Q: What does HSE06 ΔSCF on r2SCAN+rVV10 geometries give for a surface Zn atom (bonded to 3 O, and to N of the adsorbate; 1.4 Å below the adsorbate-free surface's top heavy atom) beside intact adsorbed pyridine on hydroxylated wurtzite ZnO(0001), with 5.6 bridging OH per nm² (coverage 0.92 per nm²) (remark: the slab has an unscreened polarization field; the slab's own field lowers the top's lines by roughly 0.2 eV against the substrate's; its calibration, in a metal, may not carry over; a bond of the surface opens)?
A: The Zn 2p3/2 binding energy (referenced to the vacuum level of the adsorbate-free surface, calibrated to one measured line) is 1024.44 eV.